{"formula": "Al₄NiY₃", "sg": "Im3̄m", "xc": "BEEF-vdW", "bulk modulus [GPa]": 68}
{"formula": "B₂Al₄AsSb₅", "sg": "P3m1", "xc": "DFT-r2SCAN", "volume per atom [Å³/atom]": 24.6}
{"formula": "Mg₃Te₂Se", "sg": "Immm", "xc": "PBEsol+D3(BJ)", "remark": "doubtful", "electron effective mass [m_e]": 0.24}
{"formula": "Zr2N", "sg": "I41/amd", "xc": "rev-vdW-DF2", "volume per atom [Å³/atom]": 16.3}
{"formula": "Ag2Zn2AlGaTe6", "sg": "P1", "xc": "PET-MAD-S 1.6 (machine-learned potential)", "remark": "without LO-TO splitting", "highest Γ-point phonon frequency [cm^-1]": 311}
{"formula": "CaAuAgGe2", "sg": "I-4m2", "xc": "HISS+SOC", "calculated energy gap [eV]": 0.00}
{"formula": "KBO2", "sg": "I-42d", "xc": "MACE-MPA-0 (machine-learned potential)", "lowest zone-center optical phonon frequency (negative if imaginary) [cm^-1]": 52.62}
{"formula": "SbRuO₃", "sg": "R3c", "case": "same cell size and shape as SbCrO₃", "xc": "DFT (LDA)", "calculated energy gap [eV]": 0.00}
{"formula": "Au₄Tl₄Se₂TeS", "sg": "Imm2", "xc": "HISS", "electron effective mass [m_e]": 0.28}
{"formula": "HfSSe", "sg": "Pmn2₁", "xc": "rev-vdW-DF2", "volume per atom [Å³/atom]": 24.0}
{"formula": "CsRb2ReO4", "sg": "I-4", "xc": "r2SCAN+rVV10", "calculated smallest direct gap [eV]": 2.534}
{"formula": "Na₂AsInTe₄", "sg": "P2/m", "xc": "DFT-r2SCAN", "lowest zone-center optical phonon frequency (negative if imaginary) [cm^-1]": 18.36}
{"formula": "Sn₅InNi₆", "sg": "R32", "xc": "BLYP", "remark": "doubtful: it includes the strain energy of another functional's geometry", "heat of formation [eV atom⁻¹]": -0.08}
{"formula": "HfTaAg", "sg": "P4/nmm", "xc": "WC", "D(E) averaged from about 0.2 eV below to about 0.2 eV above EF [states/eV per atom]": 0.853}
{"formula": "ZrZnF₆", "sg": "R3̄", "xc": "r2SCAN+D3(BJ)", "remark": "without LO-TO splitting", "highest Γ-point phonon frequency [cm^-1]": 633}
{"formula": "AuGaS2", "sg": "R-3m", "xc": "DD-r2SCANH", "calculated energy gap [eV]": 1.64}
{"formula": "α-CoNaO₂", "case": "biaxially strained by -1% in the (0001) plane", "xc": "DFT-PBEsol", "E_strained − E_unstrained [meV/atom]": 2.322}
{"formula": "wurtzite GaAs", "sg": "P63mc", "case": "+1.5% biaxial strain in the (11-20) plane", "xc": "DFT-r2SCAN", "calculated energy gap [eV]": 0.66, "expt.": "unstrained GaAs (zincblende, F-43m): band gap 1.43 eV"}
{"formula": "ordered MgSe₀.₅Te₀.₅", "sg": "P4/mmm", "xc": "DFT-r2SCAN", "directionally averaged hole effective mass (harmonic mean) [m_e]": 0.379, "energy relative to the P3m1 phase [meV/atom]": 76.22}
{"formula": "NiCuMoTi₃", "sg": "I4/mmm", "xc": "AM05", "remark": "doubtful: it includes the strain energy of another functional's geometry", "heat of formation [eV atom⁻¹]": -0.18}
{"formula": "SnLa₃O", "sg": "Imm2", "xc": "DFT-r2SCAN", "D(E) averaged from about 0.2 eV below to about 0.2 eV above EF [states/eV per atom]": 0.797}
{"formula": "Ga₂MgSe₂Te₂", "sg": "C2", "xc": "DD-RSH-CAM", "calculated energy gap [eV]": 2.62}
{"formula": "W₄Nb₂TaAg", "sg": "C2/m", "xc": "DFT-r2SCAN", "mass per unit volume [g/cm3]": 15.02, "average nearest-neighbour interatomic distance [angstrom]": 2.762, "cell parameter a [angstrom]": 5.582, "cell parameter along the b axis [angstrom]": 9.131, "unit-cell edge length c [angstrom]": 5.573, "angle between the a and c axes of the conventional cell [°]": 109.6}
{"formula": "Ag2GaBTe2Se2", "sg": "C2", "xc": "DFT-r2SCAN", "max. Γ phonon freq. (computed cell) [cm^-1]": 523.8, "formation energy referenced to the I4̄ phases of Ag₂GaBSe₄ and Ag₂GaBTe₄ [meV/atom]": 11.25}
{"formula": "BiBa₂Sb₂", "sg": "Immm", "xc": "DFT-r2SCAN", "heat of formation [eV atom⁻¹]": -1.01}
{"formula": "Cd₄Hg₂SeTe₅", "sg": "P3m1", "xc": "revPBE0", "calculated smallest direct gap [eV]": 1.379}
{"formula": "YLa₃O", "sg": "Pm3̄m", "xc": "DFT-r2SCAN", "electron-phonon coupling constant λ": 0.527, "mean free path of electrons at room temperature [nm]": 4.269}
{"formula": "CdBa₂O₃", "sg": "Immm", "xc": "DFT-r2SCAN", "heat of formation [eV atom⁻¹]": -2.18}
{"formula": "AlCuMg", "sg": "I4mm", "xc": "DFT-PBEsol", "lowest zone-center optical phonon frequency (negative if imaginary) [cm^-1]": 183.2}
{"formula": "Zr₄P₂Se₃S", "sg": "Pm", "case": "uniaxial [100] strain of -1.5%", "xc": "HSE06+D3(BJ)", "remark": "doubtful", "D(E) averaged from about 0.2 eV below to about 0.2 eV above EF [states/eV per atom]": 0.261}
{"formula": "PtZrS₂Se₂", "sg": "P3̄m1", "xc": "rVV10", "elastic stiffness constant C44 [GPa]": 12.18, "Poisson's ratio (Voigt–Reuss–Hill average)": 0.252}
{"formula": "Al₃As₂Sb", "sg": "P3m1", "xc": "r2SCAN-L", "remark": "doubtful", "electron effective mass [m_e]": 0.13}